When an In atom (bonded to 5 O; to 6 O without the defect; 2.42 Å from the defect) at an O vacancy (charge +2; the missing O was bonded to 2 In, 1 Ga and 1 Zn; nearest metals Zn at 2.0 Å, In at 2.4 Å, Ga at 2.6 Å, In at 2.8 Å and Zn at 3.2 Å) in a-InGaZnO4 (cooling rate 3 K/ps) is calculated with r²SCAN (remark: such values missed their lab check, which had only other elements; a learned potential made the glass), the quadrupole coupling C_Q of ¹¹⁵In is 258 MHz and the field-gradient asymmetry η is 0.11.